{"compound": "Mg3RhSn", "space_group": "Cmcm", "system": "(011) surface", "method": "r²SCAN", "work function [eV]": 3.4}